Nb4Mn6ZnAl (P-3m1) was studied in DFT (r2SCAN), where its theoretical density equals 7.41 g cm⁻³, its E_hull (compound itself excluded from the hull) equals 15 meV/atom, its cohesive energy per atom equals 4.31 eV per atom and its N(EF) equals 0.62 per eV per atom.

NiCr2ZrO6 (Pca21) was studied in r2SCAN+U, where its theoretical density equals 5.74 g cm⁻³ and its E_hull (compound itself excluded from the hull) equals 58 meV/atom.

Within DFT (r2SCAN), Al1 Mn3 Nb3 Si2 (P6̄2m, No. 189) is found to have a theoretical density of 6.46 g cm⁻³, an E_hull (compound itself excluded from the hull) of 56 meV/atom, a cohesive energy per atom of 5.11 eV per atom and a N(EF) of 0.48 per eV per atom.

MgSc2SiSe6 (P-1) was studied in r2SCAN+rVV10, where its theoretical density equals 4.18 g cm⁻³ and its cohesive energy per atom equals 4.56 eV per atom.

Bi2 In4 Mn3 Te8 Zn2 (Pmm2, No. 25) was studied in r2SCAN+rVV10, where its theoretical density equals 5.78 g cm⁻³, its E_hull (compound itself excluded from the hull) equals 64 meV/atom and its cohesive energy per atom equals 2.98 eV per atom.

Bi1 Mn1 Po2 V2 (P3̄m1, No. 164) was studied in r2SCAN+rVV10, where its theoretical density equals 8.76 g cm⁻³, its E_hull (compound itself excluded from the hull) equals 65 meV/atom, its cohesive energy per atom equals 3.62 eV per atom and its N(EF) equals 0.24 per eV per atom.

Within DFT (r2SCAN), Al3 Ge1 Mn1 (F4̄3m, No. 216) is found to have a theoretical density of 4.45 g cm⁻³, an E_hull (compound itself excluded from the hull) of 132 meV/atom, a cohesive energy per atom of 3.62 eV per atom and a N(EF) of 0.37 per eV per atom.

Cr1 La1 O6 Y1 (C2, No. 5) was studied in DFT (r2SCAN), where its theoretical density equals 5.20 g cm⁻³, its E_hull (compound itself excluded from the hull) equals 5 meV/atom and its cohesive energy per atom equals 6.19 eV per atom.

HfNbMn4Al2 (P4/mmm) was studied in DFT (r2SCAN), where its theoretical density equals 7.40 g cm⁻³, its E_hull (compound itself excluded from the hull) equals 50 meV/atom, its cohesive energy per atom equals 4.33 eV per atom and its N(EF) equals 0.70 per eV per atom.

Si2 Y1 (R3̄m, No. 166) was studied in DFT (r2SCAN), where its theoretical density equals 3.98 g cm⁻³, its cohesive energy per atom equals 5.08 eV per atom and its N(EF) equals 0.188 per eV per atom. In experiments on Si2 Y1 (phase not stated), the density is 4.39 g/cm³.

Li8Mn3Si4O15 (Cm) was studied in r2SCAN+U, where its theoretical density equals 2.99 g cm⁻³.

Within DFT (r2SCAN), ZnGa2SiN4 (Pna21) is found to have a theoretical density of 5.56 g cm⁻³, an E_hull (compound itself excluded from the hull) of 22 meV/atom and a cohesive energy per atom of 4.66 eV per atom.

F1 O1 V1 (P2/m, No. 10) was studied in r2SCAN+U, where its theoretical density equals 4.40 g cm⁻³ and its E_hull (compound itself excluded from the hull) equals 64 meV/atom. Measurements on F1 O1 V1 (rutile, P42/mnm) find a density of 4.46 g/cm³ (directly observed density).

Al1 Ni3 Sn1 (P2/m, No. 10) was studied in DFT (r2SCAN), where its theoretical density equals 7.93 g cm⁻³, its E_hull (compound itself excluded from the hull) equals 25 meV/atom, its cohesive energy per atom equals 4.54 eV per atom and its N(EF) equals 0.38 per eV per atom.

Ir1 Sb1 Sc1 Te5 (P2₁/m, No. 11) was studied in DFT (r2SCAN), where its theoretical density equals 7.02 g cm⁻³, its E_hull (compound itself excluded from the hull) equals 51 meV/atom, its cohesive energy per atom equals 3.72 eV per atom and its N(EF) equals 0.23 per eV per atom.

Within DFT (r2SCAN), Ba2BiNbO6 (Fm-3m) is found to have a theoretical density of 7.01 g cm⁻³, an E_hull (compound itself excluded from the hull) of 38 meV/atom and a cohesive energy per atom of 5.66 eV per atom.

Within DFT (r2SCAN), Li6 O4 (C2, No. 5) is found to have a theoretical density of 2.11 g cm⁻³, an E_hull (compound itself excluded from the hull) of 23 meV/atom and a cohesive energy per atom of 3.86 eV per atom.

Within DFT (r2SCAN), Mn4NH3 (Pm-3m) is found to have a theoretical density of 6.12 g cm⁻³, an E_hull (compound itself excluded from the hull) of 43 meV/atom, a cohesive energy per atom of 3.26 eV per atom and a N(EF) of 0.46 per eV per atom.

Within DFT (r2SCAN), Al5 Ca1 P3 (Pm, No. 6) is found to have a theoretical density of 2.49 g cm⁻³, an E_hull (compound itself excluded from the hull) of 166 meV/atom, a cohesive energy per atom of 3.86 eV per atom and a N(EF) of 0.15 per eV per atom.

Within DFT (r2SCAN), Hg1 Nb2 O6 (Pbcn, No. 60) is found to have a theoretical density of 6.95 g cm⁻³, an E_hull (compound itself excluded from the hull) of 5 meV/atom and a cohesive energy per atom of 5.72 eV per atom.

B60 Ba9 O20 (C2, No. 5) was studied in DFT (r2SCAN), where its theoretical density equals 4.14 g cm⁻³, its E_hull (compound itself excluded from the hull) equals 57 meV/atom and its cohesive energy per atom equals 6.31 eV per atom.

Within r2SCAN+U, Fe1 La1 Na1 O6 Tc1 (P2₁/m, No. 11) is found to have a theoretical density of 5.80 g cm⁻³, an E_hull (compound itself excluded from the hull) of 44 meV/atom and a N(EF) of 0.15 per eV per atom.

Within DFT (r2SCAN), YMgFe2 (Pmma) is found to have a theoretical density of 4.62 g cm⁻³, an E_hull (compound itself excluded from the hull) of 57 meV/atom, a cohesive energy per atom of 3.79 eV per atom and a N(EF) of 0.80 per eV per atom.

Within r2SCAN+U, La4 Mn3 Ni1 O12 (P1̄, No. 2) is found to have a theoretical density of 6.77 g cm⁻³ and an E_hull (compound itself excluded from the hull) of 0 meV/atom.